Simulation summary

| Crystal | System | Theory | Remark | Segregation energy from a substitutional site in bulk TaN (negative if bound) [eV] |
|---|---|---|---|---|
| Si substituting for Ta at the (11-21) twin boundary in WC-type TaN | substituting on the most open Ta site, one solute atom per 0.66 nm² | r2SCAN | not checked against measurements | -2.87 |